crystal  case  theory  C-O distance at the transition state (a bond that the reaction forms) [Å]  H-O distance at the transition state (a bond that the reaction forms) [Å]  C-H distance at the transition state (a bond that the reaction breaks) [Å]  lower bound on the transition state's imaginary frequency [cm-1]
hydroxylated α-Al2O3(0001) with 15.3 bridging OH/nm²  reaction O-AlMeCl* + O3 → O-AlCl(CH2-OOOH)* (oxidant's insertion; following O-H* + AlMe2Cl → O-AlMeCl* + CH4; the grafted Al is bonded to one O and two OH of the surface), 1.37 nm² cell  r2SCAN+rVV10  3.14  1.19  1.38  885